Simulation summary

Formula  Case  Theory  Result
bare Pt(111) surface  ordered monolayer of the carboxylic acid C8H8O2 (R-COOH → RCOO* + ½ H2, R = benzyl), grafting density 3.75 molecules/nm², 1 per simulation cell  rev-vdW-DF2  mean number of bonds to the surface 2 per molecule; mean bond length from the molecule's O to the surface's Pt 2.12 Å
bare Rh(111) surface  ordered monolayer of the phosphonic acid C12H11O3P (R-PO(OH)2 → RPO3H* + ½ H2, R = biphenyl-4-yl), grafting density 3.22 molecules/nm², 1 per simulation cell  rev-vdW-DF2  mean number of bonds to the surface 2 per molecule; mean bond length from the molecule's O to the surface's Rh 2.12 Å
bare Ir(111) surface  ordered monolayer of the phosphonic acid C6H7O3P (R-PO(OH)2 → RPO3H* + ½ H2, R = phenyl), grafting density 5.24 molecules/nm², 2 per simulation cell  rev-vdW-DF2  mean number of bonds to the surface 2.5 per molecule; mean bond length from the molecule's O to the surface's Ir 2.24 Å
bare Mo(110)  ordered monolayer of the sulfonic acid C6H6O3S (R-SO3H → RSO3* + ½ H2, R = phenyl), 3.58 molecules per nm², 1 per cell  rev-vdW-DF2  mean number of bonds to the surface 3 per molecule; mean bond length from the molecule's O to the surface's Mo 2.25 Å